Computed values

Mg4Pd3Pt in R-3m / r²SCAN (remark: elastically unstable) / 11 component of the elastic stiffness tensor in Voigt notation: 174 GPa / 12 component of the elastic stiffness tensor in Voigt notation: 91.4 GPa / 13 component of the elastic stiffness tensor in Voigt notation: 66.0 GPa / 33 component of the elastic stiffness tensor in Voigt notation: 199 GPa / 44 component of the elastic stiffness tensor in Voigt notation: 16.4 GPa / 14 component of the elastic stiffness tensor in Voigt notation: -35.5 GPa
KVMo2O8 in C2/c / r2SCAN+U / distance between the nearest molybdenum and oxygen atoms: 1.72 Å / distance between the nearest vanadium and oxygen atoms: 1.96 Å / distance between the nearest potassium and oxygen atoms: 2.74 Å
YGe2TaO8 in I-4m2 / r²SCAN / ⟨V_Bader⟩(Y): 11.2 Å^3 / ⟨V_Bader⟩(Ge): 8.0 Å^3 / ⟨V_Bader⟩(Ta): 8.9 Å^3 / ⟨V_Bader⟩(O): 13.3 Å^3
C4H6CdO2S4 in C2/c / r2SCAN+rVV10 shifted to the HSE06 gap / refractive index extrapolated to infinite wavelength: 2.00 / high-frequency dielectric constant ε∞: 4.01 / optical constant n at 589 nm: 2.08 / long-wavelength refractive-index anisotropy: 0.191 / Δn at 589 nm: 0.224 / Abbe number: 17
HfPd2Au4 in C2/m / r²SCAN / ε′(633 nm): 1.1 / imaginary dielectric function ε2(633 nm): 22
Ba2NiAuN in P4/mmm / r²SCAN / g(EF): 0.44 per eV per atom
K2GeTe3 in P-1 / r2SCAN+rVV10 / ⟨V_Bader⟩(K): 23.3 Å^3 / ⟨V_Bader⟩(Ge): 20.9 Å^3 / ⟨V_Bader⟩(Te): 52.1 Å^3
MnFe6Al3 in P2_1/m / r²SCAN / m(Mn): 3.26 Bohr magnetons
CeMg4N4 in C2/m / HSE06 / calculated VBM–CBM gap: 2.2 eV
ordered Ba0.5Ca0.5Al2 in P-3m1 / r²SCAN / width of the hyperbolic region: 0.00 eV / mean imaginary part of the interband dielectric function from 800 to 2500 nm: 46
TaNi4Pd in F-43m / r2SCAN + SOC / orbital moment μL of Ni for spins parallel to the a axis: 0.010 Bohr magnetons
RbAg2FeV2O8 in P-3 / r2SCAN+U / 11 component of the elastic stiffness tensor in Voigt notation: 166 GPa / 12 component of the elastic stiffness tensor in Voigt notation: 81.2 GPa / 13 component of the elastic stiffness tensor in Voigt notation: 70.8 GPa / 33 component of the elastic stiffness tensor in Voigt notation: 109 GPa / 44 component of the elastic stiffness tensor in Voigt notation: 33.0 GPa / 14 component of the elastic stiffness tensor in Voigt notation: -5.9 GPa
V2Pd8Au in C2/m / r²SCAN / vanadium 3d density of states at the Fermi energy per eV per vanadium atom: 1.53 / palladium 4d density of states at the Fermi energy per eV per palladium atom: 0.43 / gold 5d density of states at the Fermi energy per eV per gold atom: 0.19
Cr2GeC MAX phase in P63/mmc / r²SCAN / g(EF): 0.71 per eV per atom
HfRhZnAl in F-43m / r²SCAN / 11 component of the elastic stiffness tensor in Voigt notation: 182 GPa / 12 component of the elastic stiffness tensor in Voigt notation: 153 GPa / 44 component of the elastic stiffness tensor in Voigt notation: 73.9 GPa
Ba2Ir3ZnSn4 in P-4m2 / r²SCAN / formation energy per atom: -0.4 eV atom⁻¹
Sr3Fe3SbSi2O14 in P321 / HSE06 / calculated VBM–CBM gap: 4.0 eV
Pb3SeS2 in C2/c / r2SCAN+rVV10 / electron effective mass perpendicular to the bc plane: 0.18 m₀ / electron effective mass along b: 0.18 m₀ / electron mass parallel to the c-axis: 0.19 m₀
MgMoPoO6 in P2_12_12 / r2SCAN+rVV10 shifted to the HSE06 gap / refractive index extrapolated to infinite wavelength: 2.15 / high-frequency dielectric constant ε∞: 4.64 / optical constant n at 589 nm: 2.22 / long-wavelength refractive-index anisotropy: 0.148 / Δn at 589 nm: 0.172 / Abbe number: 23
ordered Rb1.5Na0.5ZnF4 in P-3m1 / r²SCAN / electric field gradient (EFG) Vzz at sodium nuclei: -0.75 ×10²¹ V/m² / Na-site field-gradient asymmetry parameter: 0.00 / magnitude of CQ(Na): 1.87 MHz / maximum sodium nuclear quadrupole resonance (NQR) frequency: 0.937 MHz / electric field gradient (EFG) Vzz at zinc nuclei: -4.21 ×10²¹ V/m² / Zn-site field-gradient asymmetry parameter: 0.00
SrGa2NpBr8 in P2/m / r2SCAN+rVV10 shifted to the HSE06 gap / refractive index n at 43° from [100] (λ = 589 nm): 1.90 / refractive index n for 589 nm light polarised at 41° to the c axis: 1.96 / refractive index along the b axis at 589 nm: 1.96
Y5IrS4 in I4/mmm / r²SCAN / width of the hyperbolic region: 0.00 eV / mean imaginary part of the interband dielectric function from 800 to 2500 nm: 23
ordered MgSn0.5Si0.5As2 in I-4 / GW (G0W0@r2SCAN) / calculated minimum direct band gap: 2.12 eV / quasiparticle weight at the valence band maximum: 0.77 / quasiparticle renormalization factor Z at the CBM: 0.78 / calculated electronic band gap Eg with SOC included: 2.05 eV / calculated lowest direct bandgap including spin-orbit interaction: 2.05 eV
C10H8B2N4F4 in C2/m / r2SCAN + SOC / valence-band spin splitting Δv: 0.00 meV / coefficient α of the SOC-induced valence-band spin splitting: 0.00 eV Å / SOC-induced conduction-band spin splitting: 0.00 meV / linear spin-splitting coefficient of the conduction band: 0.00 eV Å